{"formula": "wurtzite GaN", "case": "pair made of Sn on the Ga site and a H interstitial defect, total magnetic moment 1 μB for q = +1 and 0 μB for q = 0, metastable configuration at q = +1", "xc": "HSE06", "remark": "one charge is never the lowest (negative U); such energies were too low in their lab check", "vertical emission energy if radiative (electron capture at charge +1) [eV]": 0.96, "vertical photoionization energy (electron release from charge 0) [eV]": 2.86, "vertical emission energy if radiative (hole capture at charge 0) [eV]": 0.35, "vertical photoionization energy (hole release from charge +1) [eV]": 2.25}
{"formula": "amorphous In-Zn oxide (In:Zn = 1:1)", "case": "O atom (bonded to 2 In and 2 Zn; 2.61 Å from the defect) at an O vacancy holding two H (charge 0; as two H on metals; the missing O was bonded to 3 In and 1 Zn; nearest metals Zn at 1.9 Å, In at 2.1 Å, In at 2.2 Å, In at 2.8 Å and In at 3.0 Å)", "xc": "HSE06 on r2SCAN geometries", "remark": "such values missed their lab check; a learned potential made the glass", "quadrupole coupling C_Q of ¹⁷O [MHz]": 2.44}
{"formula": "shorted capacitor of wurtzite Al0.67Sc0.33N (0001) on Pt(111) and under W-ended WN(0001)", "case": "8 cation planes thick, ordered alloy with zigzag chains of the rarer cation, fcc Pt and NiAs-type WN strained to fit the film, abrupt single-domain model", "xc": "r2SCAN+rVV10", "remark": "not checked against measurements", "difference between the polarities in the two interfaces' mean electron barrier (polarized up minus down) [eV]": 0.16, "energy difference between the polarities (polarized up minus down) [J/m²]": 1.97, "voltage on the top electrode that makes both polarities equally stable (to first order) [V]": -0.89}
{"formula": "an O vacancy near the interface of HfO2/SiO2 on Si(001)", "case": "0.8 Å into the amorphous SiO2 from interface 3, the second interface of SiO2 with HfO2, at a site bonded to 2 Hf + 1 Si", "xc": "TASK", "remark": "one site in one model; a metastable level in HSE06; not converged with the cell's size; the same calculation in HSE06 missed its lab check", "transition level above valence band of Si (+2/+1) [eV]": 0.30}
{"formula": "the aqueous oxidation of the Si-Si bond of Si(SiH3)(OH)2-SiH3 (a cluster model of silicon) by HO2⁻", "case": "6 further explicit waters, etchant at 1 mol/L, multistep oxidation", "xc": "ωB97M-V/SMD//B3LYP-D4", "remark": "this method missed its lab check", "Gibbs energy of the reactant complex relative to the separated reactants (25 °C) [kJ/mol]": -16.6, "Gibbs energy of the first transition state relative to the separated reactants (Si-O forms, 25 °C) [kJ/mol]": 15.4, "Gibbs energy of the intermediate relative to the separated reactants (adduct, 25 °C) [kJ/mol]": -4.5, "Gibbs energy of the second transition state relative to the separated reactants (Si-O forms, Si-Si breaks, O-O breaks and H transfer, 25 °C) [kJ/mol]": 16.8, "Gibbs energy of the product complex relative to the separated reactants (25 °C) [kJ/mol]": -559.8}
{"formula": "ZrO2(-111) (monoclinic, clean surface)", "case": "Co atom (in C12H10Co2O6; bonded to 6 C and Co) of reacted dicobalt hexacarbonyl tert-butylacetylene (rearranged), surface coverage 0.75 nm⁻²", "xc": "r2SCAN+rVV10", "remark": "other products may be lower", "shortest bond length Co-C [Å]": 1.75, "longest bond length Co-C [Å]": 2.31, "bond length Co-Co [Å]": 2.46, "height above the adsorbate-free surface's top heavy atom [Å]": 3.0}
{"formula": "Ta2AlC", "sg": "No. 194", "case": "N interstitial defect, ground-state configuration, N adjacent to 3 Al and 2 Ta", "xc": "r2SCAN", "remark": "rough, from a coarse k-mesh", "relaxation volume [Å³]": 2.2}
{"formula": "Si3N4 on polar-face Al0.25Ga0.75N", "case": "Si atom (bonded to 4 N at 1.73 to 1.80 Å; 1.8 Å from the defect's centre; 1.2 Å into the amorphous Si3N4 from the interface at the N face (000-1) of Al0.25Ga0.75N) at an N dangling bond (backed by two Ga and one Al) (charge +1; 0.6 Å into the Al0.25Ga0.75N from the interface at the N face (000-1) of Al0.25Ga0.75N) in a stack", "xc": "HSE06 ΔSCF", "remark": "atoms' shifts narrowly missed their lab check; one small model of the interface; the defect has rebonded away from its first site; the frozen core made Si's shifts 12% too large in test molecules", "core-level Si 2p binding-energy shift (relative to the mean line inside the amorphous Si3N4 without the defect) [eV]": 0.61}